Simulation summary

compound & space group & method & volume [Å³ per atom] \\
\hline
NiSc$_6$S$_5$ & C2/m, #12 & r2SCAN & 17.9 \\
Bi$_3$SbS$_6$ & R-3m, #166 & r2SCAN+rVV10 & 25.8 \\
Cs$_2$Hg$_3$C$_{22}$ & Cmmm, #65 & r2SCAN & 14.2 \\
Be$_2$BPN$_4$ & C222$_1$, #20 & r2SCAN & 7.5 \\
Cd4Ta3SbO14 & R-3m & r2SCAN & 12.7 \\
CaCo2O4 & P2/m & r2SCAN+rVV10 & 10.5 \\
ordered Ta$_{0.5}$Nb$_{0.5}$C & R-3m, #166 & r2SCAN & 11.2 \\
SnGe2As3 & C2/m & r2SCAN+rVV10 & 25.3 \\